Calculated properties

r2SCAN predicts that MgZn3P2S in P4/mmm has a density of states N(E) averaged over approximately E_F ± 0.2 eV of 0.323 states/eV per atom.
MACE-MPA-0 (machine-learned potential) gives cubic TiNbCu4 in F-43m, no. 216 an average volume per atom of 13.9 Å³ per atom.
PBEsol gives cubic Mg3SnO in Pm-3m, no. 221 a formation energy of -1.12 eV/atom.
PET-OMat-S (machine-learned potential) gives monoclinic NiAuSn6Bi2 in C2, no. 5 (-1.5% (010) biaxial strain) an average volume per atom of 25.7 Å³ per atom.
PBE predicts that orthorhombic VW in Cmmm, no. 65 (+1% (001) biaxial strain) has an average volume per atom of 14.9 Å³ per atom.
PBE+D3(BJ) predicts that ε-InSe in P-6m2, no. 187 has a lowest zone-centre optic mode frequency (negative when imaginary) of 19.37 cm-1.
PBEsol gives rhombohedral HgCdSSe in R3m, no. 160 (using the PbCdSSe cell parameters) a mean distance to the closest neighbouring atom of 2.601 angstrom and an average distance from the Hg site to its 4 nearest neighbors of 2.719 angstrom.
PBE+D3(BJ) gives monoclinic B2NP in Cm, no. 8 a Hill shear modulus of 111.1 GPa, a Young's modulus (Voigt–Reuss–Hill average) of 279.7 GPa, a Poisson's ratio (Hill) of 0.258, a longitudinal sound velocity v_l (polycrystalline) of 10.86 km s⁻¹, a polycrystalline transverse sound velocity of 6.200 km s⁻¹ and a Debye temperature from elastic constants of 966.4 K.
PBEsol predicts that rhombohedral Na2Mn3VO8 in R-3m, no. 166 has a magnetic moment per atom of 0.71 μB/atom.
PBE predicts that rhombohedral HgZnS2 in R3m, no. 160 (+1% (0001) biaxial strain) has a calculated min. direct gap of 0.349 eV.
WC gives orthorhombic ZrHf2MoSi8 in C222, no. 21 a density of states N(E) averaged over approximately E_F ± 0.4 eV of 0.309 states/eV per atom.
PET-OMAD-S (machine-learned potential) predicts that delta′-Ti2N (+3% (001) biaxial strain, out-of-plane dimension fixed) has a strain energy of 30.53 meV atom⁻¹ and an average in-plane stress (σ_xx + σ_yy)/2 (tensile > 0) of 12.18 GPa.
r2SCAN gives a freestanding sheet of HfSn2Te3S2Se a workfunction of 5.58 eV.
r2SCAN predicts that elpasolite Cs2NaYF6 in Fm-3m, no. 225 (remark: doubtful) has a hole eff. mass (directional harmonic avg.) of 6.386 m0.
PBE+D3(BJ) predicts that P-AuBr (-4.5% axial strain in the [100] direction) has a strain energy of 2.534 meV atom⁻¹ and a stress along the uniaxial loading direction (positive for tension) of -0.660 GPa.
PBEsol gives Cr4GaAlC2 in P-6m2 (-0.5% biaxial strain in the (0001) plane) a calculated band gap of 0.00 eV.
HSE06 predicts that a freestanding sheet of PbGeO2 has an E_vac − E_CBM of 1.91 eV.
PW91 predicts that trigonal GaSc2N3 in P-3m1, no. 164 has a calculated min. direct gap of 2.040 eV.
r2SCAN gives cubic CsAu in Pm-3m, no. 221 (-0.75% axial strain in the [111] direction) an effective mass of electrons of 0.22 m0.
PBE+D3(BJ) predicts that trigonal VPtSSe3 in P3m1, no. 156 (shear strain of +4.5% between the [1-100] and [0001] directions) has a mean distance to the closest neighbouring atom of 2.466 angstrom, a shortest Se–X distance (X in the first shell) of 2.485 angstrom and a longest Se–X distance (X = first-shell neighbor) of 2.563 angstrom.
PBEsol predicts that a sheet of WMoTe4 (remark: without LO-TO splitting) has a maximum zone-center phonon frequency (no LO-TO splitting) of 288 cm-1.
r2SCAN gives trigonal CdZnS2 in P3m1, no. 156 a calculated min. direct gap of 1.709 eV.
PBEsol gives tetragonal V2Se5 in I4/mmm, no. 139 a crystal density of 3.522 g/cm³, a mean distance to the closest neighbouring atom of 2.303 angstrom, an a-axis length of 6.386 angstrom, a c-axis lattice parameter of 11.49 angstrom and an average distance from the Se site to its 2 nearest neighbors of 2.323 angstrom.
r2SCAN gives D019 Ti3In a calculated band gap of 0.00 eV.